DFT results

At the r²SCAN level, a neutral S vacancy in Sc4S (R-3m) (S-rich) shows a formation energy of the unrelaxed defect of 4.58 eV and a change in net magnetisation of 0.0 μ_B.

According to r²SCAN, a neutral vacant nitrogen site (Va_{N}) in monoclinic ordered In₀.₁₂₅Al₀.₈₇₅N (Cm, no. 8) (site 4b at 0.03 0.27 0.19, N-rich) has a formation energy of the unrelaxed defect of 5.42 eV and a change in net magnetisation of 1 μ_B.